Computed values

Crystal; System; Theory; Remark; Unrelaxed binding energy of SiF (cost of removal as a neutral unit, all atoms fixed) [eV]
Si(111) with singly terminated top-layer atoms (5.2 per nm² carrying F instead of H, any others keeping H); recoil ejection of SiF from the surface, whole SiF group kicked along the outward surface normal, 3 Si–Si bonds to the surface, group's Si atom 1.62 Å below the topmost atom, 1.15 nm² cell, 0 K; PBEsol on r2SCAN geometries; the same calculation in r2SCAN missed its lab check on differences between elements' cohesive energies; 5.99